First-principles data

Cs2PtF4BrCl [I4mm]
functional: PET-MAD-S 1.6+D3(BJ) (machine-learned potential)
remark: doubtful: the cell and its end members may not have kept one structure
energy of mixing ΔE_mix (reference states: Cs2PtF4Cl2 and Cs2PtF4Br2, both in space group I4/mmm): -0.769 meV/atom